{"formula": "Fe₅Rh₂Pd₃ intermetallic", "sg": "No. 123", "xc": "PW91", "theoretical band gap [eV]": 0.00}
{"formula": "Cd4Te3S", "sg": "P-43m", "xc": "PBEsol+D3(BJ)", "highest zone-centre vibration of the computed cell [cm⁻¹]": 255.8}
{"formula": "W", "case": "neutral interstitial hydrogen atom, 32-atom host supercell, chemical potentials taken from the elemental phases", "xc": "revTPSS", "remark": "doubtful: it includes the strain energy of another functional's geometry", "formation energy [eV]": 0.95}
{"formula": "ordered CdS₀.₅Te₀.₅", "sg": "No. 156", "case": "neutral missing sulfur atom, 36-atom supercell, -0.75% in-plane biaxial strain, (0001)-oriented in the ordered crystal's frame, pure-element reservoirs", "xc": "PET-OMAD-S (machine-learned potential)", "formation energy [eV]": 2.54}